Simulation summary

According to GGA-PBEsol, trigonal YbMn<sub>2</sub>Sb<sub>2</sub> (ytterbium manganese antimonide) (space group P-3m1, #164) has a net magnetization of 0.00 μB/atom. At the HSE level, orthorhombic intermetallic TiCoIrAl (space group Pmmm, #47) shows a net magnetization of 0.26 μB/atom.